According to TASK, an Al vacancy near the interface of Si3N4 on the polar faces of Al0.25Ga0.75N (3.9 Å into the Al0.25Ga0.75N from interface 2, the N face, (000-1), of Al0.25Ga0.75N against Si3N4, at a site bonded to 4 N) (remark: one site in one model; the same calculation in HSE06 missed its lab check) has a thermodynamic charge transition level ε(+1/0) referenced to the Al0.25Ga0.75N valence band maximum of 0.53 eV and a thermodynamic charge transition level ε(0/-1) referenced to the Al0.25Ga0.75N valence band maximum of 1.02 eV. According to TASK, an O vacancy with 2 N in place of 2 O beside it near the interface of Al2O3 on Al0.25Ga0.75N(0001) (interface 1, Al0.25Ga0.75N (0001) (Ga face)/amorphous Al2O3, d = 0.8 Å into the Al2O3) (remark: one site in one model; a metastable level in HSE06; the same calculation in HSE06 missed its lab check) has a thermodynamic charge transition level ε(0/-1) referenced to the Al0.25Ga0.75N valence band maximum of 3.21 eV and a thermodynamic charge transition level ε(-1/-2) referenced to the Al0.25Ga0.75N valence band maximum of 3.05 eV. At the HSE06 level, interstitial O near SiO2-covered polar faces of Al0.25Ga0.75N (0.4 Å into the amorphous SiO2 from interface 2, the N face, (000-1), of Al0.25Ga0.75N against SiO2, bonded to 1 N + 1 Si at charge +1, bonded to 1 Al + 1 Ga + 1 Si at charge -2) (remark: one site in one model; not converged with the cell's size; this method missed its lab check) shows a thermodynamic charge transition level ε(0/-2) referenced to the Al0.25Ga0.75N valence band maximum of 3.10 eV, an energy from the 0/-2 defect transition level up to the Al0.25Ga0.75N CBM of 0.62 eV, a defect level (0/-2) above E_V of a-SiO2 of 3.96 eV and a conduction band minimum of amorphous SiO2 minus the (0/-2) charge transition level of 3.51 eV.